DFT results

With PET-OMAD-S (machine-learned potential), we obtain for Cd3PAs (Cmme, #67) an E_form of 0.14 eV/atom.
With PBE+U, we obtain for Sr4Ti2CrO10 (I4/mmm) an E_form of -3.23 eV/atom.